[LAK on r2SCAN geometries] amorphous-phase InGaZnO4, O atom (neighbours Ga at 1.85 Å (which has 4 O), Zn at 2.04 Å (5 O), In at 2.22 Å (5 O), Zn at 2.37 Å (5 O); 3.62 Å from the defect) at an O vacancy holding one H (charge -1; as H on metal; the missing O was bonded to 3 In and 1 Zn; nearest metals Zn at 1.7 Å, In at 2.0 Å, In at 2.3 Å, In at 2.3 Å and Zn at 3.0 Å) (remark: such values missed their lab check; a learned potential made the glass; it may ionize in a larger cell; metals trap two of the electrons, and in HSE06 such forms are almost never as stable as charge +1): ¹⁷O C_Q = 3.28 MHz, asymmetry parameter of the nuclear quadrupole interaction = 0.82